Task: estimate the r2SCAN meta-GGA result for Th2V4O13 (space group I4/mmm).
Answer: ρ_calc 6.37 g cm⁻³, decomposition energy (negative if stable) 88 meV per atom, E_coh per atom 6.56 eV per atom and DOS(EF) 0.24 per eV per atom